Calculated properties

| Compound | Symmetry | Method | ⟨dNN⟩ for Pb [Å] |
|---|---|---|---|
| SnPbSi8Ge8C2 | P1 | PBEsol | 2.343 |